Computed values

Task: estimate the LDA result for Hf2ZrTiN4 (C2/m) (+2% uniaxial strain along [100], other dimensions held).
Answer: near-Fermi-level density of states (DOS, window half-width ≈ 0.2 eV) 0.371 states/eV per atom

Q: What does r2SCAN give for InGa$_{4}$P$_{3}$Bi$_{2}$ (R3m, #160) (fixed InGa$_{4}$As$_{3}$Bi$_{2}$ cell)?
A: The near-Fermi-level density of states (DOS, window half-width ≈ 0.2 eV) is 0.084 states/eV per atom.

Q: What does LDA give for Ir$_{4}$HgGa$_{3}$ (P4/mmm, #123) (fixed Ir$_{4}$ZnGa$_{3}$ cell)?
A: The near-Fermi-level density of states (DOS, window half-width ≈ 0.2 eV) is 0.211 states/eV per atom.

Task: estimate the rSCAN result for Cu$_{6}$Sn$_{2}$BiSb (P-6m2, #187) (remark: doubtful: the k-mesh, or the interpolation on it, may be too coarse).
Answer: near-Fermi-level density of states (DOS, window half-width ≈ 0.2 eV) 0.312 states/eV per atom

Task: estimate the WC result for β-Cr2N (P-31m).
Answer: near-Fermi-level density of states (DOS, window half-width ≈ 0.2 eV) 1.036 states/eV per atom

Q: What does MS-B86bl give for Ca2Au2Ga3Al (Cm) (+1.2% uniaxial strain along [100])?
A: The near-Fermi-level density of states (DOS, window half-width ≈ 0.2 eV) is 0.288 states/eV per atom.

Q: What does PBEsol give for Pd$_{2}$CoSn$_{4}$ (C2/m, #12)?
A: The near-Fermi-level density of states (DOS, window half-width ≈ 0.2 eV) is 0.453 states/eV per atom.

Task: estimate the LDA result for Sc4RuNi2Zn (R-3m).
Answer: near-Fermi-level density of states (DOS, window half-width ≈ 0.2 eV) 0.620 states/eV per atom

Task: estimate the r2SCAN result for Ru2Co5Ni3 (P3m1).
Answer: near-Fermi-level density of states (DOS, window half-width ≈ 0.2 eV) 1.017 states/eV per atom, spin polarisation near the Fermi level -28.42 % and maximum local spin moment 1.989 μ_B

Task: estimate the PBEsol result for In$_{2}$CO (R-3m, #166) ((0001) biaxial strain, ε = +0.8%).
Answer: near-Fermi-level density of states (DOS, window half-width ≈ 0.2 eV) 0.127 states/eV per atom, total energy per atom referenced to zero strain 1.333 meV atom⁻¹ and average in-plane normal stress (+ tensile, − compressive) 2.004 GPa

Task: estimate the r2SCAN result for IrNi$_{7}$ (Fm-3m, #225) (-1.5% [001] uniaxial strain).
Answer: near-Fermi-level density of states (DOS, window half-width ≈ 0.2 eV) 1.247 states/eV per atom, spin polarisation near the Fermi level -69.11 % and maximum local spin moment 0.883 μ_B

Task: estimate the HSE06 result for ZrMo$_{2}$Se$_{4}$Te$_{2}$ (P3m1, #156).
Answer: near-Fermi-level density of states (DOS, window half-width ≈ 0.2 eV) 0.193 states/eV per atom

Task: estimate the WC result for Pt$_{2}$Si$_{3}$ (P6$_{3}$/mmc, #194) (-0.5% [11-20] uniaxial strain).
Answer: near-Fermi-level density of states (DOS, window half-width ≈ 0.2 eV) 0.293 states/eV per atom

Task: estimate the LDA result for PtAuPb$_{2}$ (R-3m, #166).
Answer: near-Fermi-level density of states (DOS, window half-width ≈ 0.2 eV) 0.430 states/eV per atom and average Fermi velocity 10.26 10⁵ m/s

Q: What does PBEsol give for MnCoZn$_{2}$ (P4/mmm, #123)?
A: The near-Fermi-level density of states (DOS, window half-width ≈ 0.2 eV) is 0.754 states/eV per atom, the average Fermi velocity is 3.243 10⁵ m/s, the spin polarisation near the Fermi level is -50.72 %, the maximum local spin moment is 3.045 μ_B, the MCA energy (positive for easy-axis anisotropy) is 0.002 meV atom⁻¹ and the E$_{MCA}$/V (easy axis positive) is 0.023 MJ/m³.

Q: What does r2SCAN give for TiRuCo2Si5 (P3m1)?
A: The near-Fermi-level density of states (DOS, window half-width ≈ 0.2 eV) is 0.275 states/eV per atom.

Q: What does PBEsol give for Sr$_{2}$AuZn (P2$_{1}$/m, #11)?
A: The near-Fermi-level density of states (DOS, window half-width ≈ 0.2 eV) is 0.649 states/eV per atom.

Q: What does r2SCAN give for Ca$_{4}$Ni$_{4}$Pb (C2/m, #12)?
A: The near-Fermi-level density of states (DOS, window half-width ≈ 0.2 eV) is 0.605 states/eV per atom.

Task: estimate the PBEsol result for Ta2CrFeRu2 (C2/m) (+1.5% uniaxial strain along [100]).
Answer: near-Fermi-level density of states (DOS, window half-width ≈ 0.2 eV) 1.054 states/eV per atom, spin polarisation near the Fermi level -12.76 %, maximum local spin moment 1.332 μ_B, total energy per atom referenced to zero strain 3.071 meV atom⁻¹ and uniaxial tensile stress (negative in compression) 4.558 GPa

Task: estimate the OFR2 result for Rh2CuAl (P2/m) (on the lattice of Ni2CuAl).
Answer: near-Fermi-level density of states (DOS, window half-width ≈ 0.2 eV) 0.484 states/eV per atom

Q: What does r2SCAN+rVV10 give for La$_{3}$Te$_{4}$ (R-3m, #166)?
A: The near-Fermi-level density of states (DOS, window half-width ≈ 0.2 eV) is 0.344 states/eV per atom, the Hill shear modulus is 12.70 GPa, the Young's modulus E in the Hill approximation is 33.15 GPa, the elastic stiffness c11 is 57.17 GPa, the elastic stiffness c12 is 19.08 GPa and the elastic stiffness c13 is 17.86 GPa.

Task: estimate the r2SCAN result for Y$_{2}$Pt$_{3}$Pd$_{3}$ (Pmmm, #47) ((001) biaxial strain, ε = +2%).
Answer: near-Fermi-level density of states (DOS, window half-width ≈ 0.2 eV) 0.646 states/eV per atom, total energy per atom referenced to zero strain 6.972 meV atom⁻¹ and average in-plane normal stress (+ tensile, − compressive) 3.106 GPa

Task: estimate the LDA result for BaCd$_{2}$Pd (Cmcm, #63) (fixed BaMg$_{2}$Pd cell) (remark: doubtful: the k-mesh, or the interpolation on it, may be too coarse).
Answer: near-Fermi-level density of states (DOS, window half-width ≈ 0.2 eV) 0.489 states/eV per atom

Task: estimate the PBEsol result for Sr2Ga2Bi (Cmmm) (on the lattice of Sr2Sn2Bi).
Answer: near-Fermi-level density of states (DOS, window half-width ≈ 0.2 eV) 0.674 states/eV per atom

Q: What does r2SCAN give for IrB2 (Pmmn)?
A: The near-Fermi-level density of states (DOS, window half-width ≈ 0.2 eV) is 0.260 states/eV per atom.

Q: What does PBEsol give for Mo$_{5}$Cr$_{3}$ (P4/mmm, #123)?
A: The near-Fermi-level density of states (DOS, window half-width ≈ 0.2 eV) is 0.716 states/eV per atom.

Task: estimate the r2SCAN result for NiCo$_{2}$Ir$_{2}$ZnGa$_{2}$ (P4mm, #99).
Answer: near-Fermi-level density of states (DOS, window half-width ≈ 0.2 eV) 0.445 states/eV per atom, spin polarisation near the Fermi level -39.26 % and maximum local spin moment 1.263 μ_B

Task: estimate the PBEsol+SOC result for PtMo$_{2}$Se$_{4}$Te$_{2}$ (P-6m2, #187).
Answer: near-Fermi-level density of states (DOS, window half-width ≈ 0.2 eV) 0.243 states/eV per atom

Q: What does r2SCAN give for Mg$_{4}$Au$_{3}$Sn (R-3m, #166) (fixed Mg$_{4}$Au$_{3}$Ga cell)?
A: The near-Fermi-level density of states (DOS, window half-width ≈ 0.2 eV) is 0.264 states/eV per atom.

Task: estimate the BEEF-vdW result for La$_{2}$Mn$_{2}$CSi$_{2}$ (C2/m, #12).
Answer: near-Fermi-level density of states (DOS, window half-width ≈ 0.2 eV) 0.842 states/eV per atom

Task: estimate the PBEsol result for alpha-Ti (P63/mmc) (+1% biaxial strain in the (11-20) plane, other dimensions held).
Answer: near-Fermi-level density of states (DOS, window half-width ≈ 0.2 eV) 1.161 states/eV per atom, average Fermi velocity 2.514 10⁵ m/s, total energy per atom referenced to zero strain 1.945 meV atom⁻¹ and average in-plane normal stress (+ tensile, − compressive) 2.608 GPa

Q: What does rev-vdW-DF2 give for Ba$_{2}$CuCd$_{4}$Al$_{3}$ (P-4m2, #115)?
A: The near-Fermi-level density of states (DOS, window half-width ≈ 0.2 eV) is 0.482 states/eV per atom.